Calculated properties

Ru(CH3CH) adsorbed on Ru(10-11) by optB88-vdW//rev-vdW-DF2 (remark: the same calculation in rev-vdW-DF2 missed its lab check) -> energy of formation from Ru(s), CH4(g) and H2(g) 1.82 eV
CH3N* on Co/Si-terminated CoSi(100) by RPBE//rev-vdW-DF2 (remark: the same calculation in rev-vdW-DF2 missed its lab check) -> formation energy relative to CH4(g), NH3(g) and H2(g) 1.38 eV
CH2NH2(ads) on Ir(111) by optB88-vdW//rev-vdW-DF2 (remark: the same calculation in rev-vdW-DF2 missed its lab check) -> formation energy relative to CH4(g), NH3(g) and H2(g) -0.13 eV
adsorbed IrH(PF3)2 on the Si-terminated (011) facet of IrSi (axes chosen so that b < a < c) by RPBE//rev-vdW-DF2 (remark: the same calculation in rev-vdW-DF2 missed its lab check) -> ΔE_form (ref. Ir(s), HF(g), PH3(g), H2(g)) -4.25 eV
amorphous InGaZnO4 (quenching rate = 3 K/ps) containing one interstitial N2 molecule, site next to a void, relaxing at q = 0 to an N2 molecule with no N–metal bonds, Fermi level at the CBM, referenced to gas-phase N2 by DFT-HSE06 (remark: a learned potential made the glass; not checked against measurements; without dispersion; one site in one model) -> defect formation energy E^f[X^q] for q = 0 1.14 eV
CH3C(CH2)NCCHN adsorbed on Al/Co-terminated CoAl(110) by RPBE//rev-vdW-DF2 (remark: the same calculation in rev-vdW-DF2 missed its lab check) -> formation energy relative to CH4(g), NH3(g) and H2(g) 7.82 eV
F occupying the oxygen site in amorphous 1:4:1 In-Ga-Zn oxide, in place of an O atom that had three Ga neighbors at 1.83, 1.87 and 1.97 Å, Fermi level at the bottom of the conduction band, with 1/2 F2 and 1/2 O2 as references by DD-PBE0 (remark: a learned potential made the glass; not checked against measurements; one site in one model; the ion has left its site, so it's more like an interstitial near a neutral vacancy) -> defect formation energy E^f[X^q] for q = -1 0.33 eV
SiH3 adsorbed on Rh(111) precovered with 1.9 acac per nm², 1.57 nm² cell, acac: acetylacetonate by rev-vdW-DF2 (remark: this method missed its lab check on clean surfaces; an adsorbed state may be short-lived) -> formation energy ΔEf with respect to gaseous SiH4 and H2 -1.96 eV
interstitial O in amorphous In-Ga-O with an In/Ga atomic ratio of 3/1, peroxo site (q = 0 geometry), O(1)–In 2.20/2.24 Å, O(2)–Ga 1.89 Å, O(2)–In 2.14 Å, EF = E_CBM, vs. ½O2 by DFT-HSE06 (remark: a learned potential made the glass; not checked against measurements, and a related check on crystals missed; a single hole may be bound too weakly; one site in one model) -> defect formation energy E^f[X^q] for q = -1 0.41 eV
amorphous indium gallium zinc oxide (In:Ga:Zn = 2:1:1 in atomic ratio) with interstitial oxygen, at a site where it rests at charge 0 as a peroxide ion, with O bonded to In at 2.25 Å, In at 2.34 Å, and O bonded to In at 2.23 Å, In at 2.29 Å, In at 2.30 Å, Fermi level at the conduction band minimum, against ½O2 by DFT-r2SCAN (remark: a learned potential made the glass; not checked against measurements, and a related check on crystals missed; a single hole may be bound too weakly; one site in one model; a lower form of another sort isn't counted) -> defect formation energy E^f[X^q] for q = -1 0.31 eV
AlH(CH3) on Al/Ni-terminated NiAl(110) with 7.5 preadsorbed Cl atoms/nm², simulation cell of 0.94 nm² in the surface plane by rev-vdW-DF2 (remark: this method missed its lab check on clean surfaces) -> formation energy using bulk aluminum and the gas-phase CH4 molecule as references -0.86 eV, change in E_ads with respect to the pristine surface (positive = less strongly bound) -0.37 eV
SiH3SiH2 on Si-precovered (8.8 nm⁻²), Si-terminated C54-TiSi2(111), simulation cell of 1.36 nm² in the surface plane by r²SCAN+rVV10//rev-vdW-DF2 (remark: the same calculation in rev-vdW-DF2 missed its lab check on clean surfaces) -> formation energy ΔEf with respect to gaseous SiH4 and H2 -0.71 eV, change in E_ads with respect to the pristine surface (positive = less strongly bound) -0.18 eV
V_O near the interfaces of a HfO2/SiO2 bilayer on Si(001), 0.1 Å into the amorphous SiO2 from interface 2, the first interface of SiO2 with HfO2, at a site bonded to 2 Hf + 1 Si, Fermi level at the VBM of Si, against O2 molecules by DFT-r2SCAN (remark: one site in one model; not checked against measurements) -> E^f (q = 0) 5.77 eV
CHC adsorbed on W(110) by r²SCAN+rVV10//rev-vdW-DF2 (remark: the same calculation in rev-vdW-DF2 missed its lab check) -> formation energy ΔEf with respect to gaseous CH4 and H2 0.68 eV
F occupying the oxygen site in amorphous 4:1:1 In-Ga-Zn oxide, n-type limit (EF at the CBM), chemical potentials set by ½F2 and ½O2, original first shell of the O site: Ga at 2.07 Å, In at 2.18, 2.19 and 2.20 Å by DFT-r2SCAN (remark: a learned potential made the glass; not checked against measurements; one site in one model; in a larger cell the conduction band may take its electrons) -> defect formation energy E^f[X^q] for q = -1 2.13 eV
F occupying the oxygen site in amorphous 5:1:6 In-Ga-Zn oxide, O site initially coordinated by four Zn (1.91, 1.93, 1.94, 1.98 Å), Fermi level at the CBM, chemical potentials from ½F2 and ½O2 by HSE06 (relaxed in HSE06) (remark: a learned potential made the glass; not checked against measurements; one site in one model) -> defect formation energy E^f[X^q] for q = +1 -0.96 eV, defect formation energy E^f[X^q] for q = -1 0.04 eV
N_O in amorphous In-Zn oxide (In:Zn = 1:3), O site initially coordinated by four Zn (1.96, 1.96, 2.00, 2.05 Å), Fermi level at the CBM, chemical potentials from ½N2 and ½O2 by DFT-HSE06 (remark: a learned potential made the glass; not checked against measurements, and a related check on crystals missed; a single hole may be bound too weakly; one site in one model) -> defect formation energy E^f[X^q] for q = 0 4.75 eV
CH3CH2C bound to the Si-terminated (210) face of TiSi (unit cell with b < c < a) by RPBE//rev-vdW-DF2 (remark: the same calculation in rev-vdW-DF2 missed its lab check) -> formation energy ΔEf with respect to gaseous CH4 and H2 3.24 eV
Co(CO)2 on the Si-terminated (111) surface of CoSi2 by r²SCAN+rVV10//rev-vdW-DF2 (remark: the same calculation in rev-vdW-DF2 missed its lab check) -> ΔE_form (ref. Co(s), CH4(g), H2O(g), H2(g)) 2.65 eV
N on O's site in amorphous Ga-Zn oxide (Ga:Zn = 2:1), at an O site originally bonded to Ga at 1.86 Å, Ga at 1.92 Å, Ga at 2.02 Å, Fermi level at the conduction band minimum, against ½N2 and ½O2 by DFT-HSE06 (remark: a learned potential made the glass; not checked against measurements, and a related check on crystals missed; one site in one model) -> defect formation energy E^f[X^q] for q = -1 3.17 eV
adsorbed CHCHCHCHC on Ni–Si-terminated NiSi(010) (lattice constants ordered b < a < c) by RPBE//rev-vdW-DF2 (remark: the same calculation in rev-vdW-DF2 missed its lab check; the surface itself rearranges) -> formation energy ΔEf with respect to gaseous CH4 and H2 6.30 eV
AlH(CH3)2Cl adsorbed on Al-terminated Al3Ta(110) by optB88-vdW//rev-vdW-DF2 (remark: the same calculation in rev-vdW-DF2 missed its lab check) -> ΔE_form (ref. Al(s), CH4(g), HCl(g), H2(g)) -1.71 eV
COOH* on Al/Rh-terminated RhAl(110) by optB88-vdW//rev-vdW-DF2 (remark: the same calculation in rev-vdW-DF2 missed its lab check) -> formation energy relative to H2O(g), CH4(g) and H2(g) 0.99 eV
CH3C(C)CH3/β-Mo2N(001) (mixed Mo/N termination) by rev-vdW-DF2 (remark: this method missed its lab check) -> formation energy ΔEf with respect to gaseous CH4 and H2 2.28 eV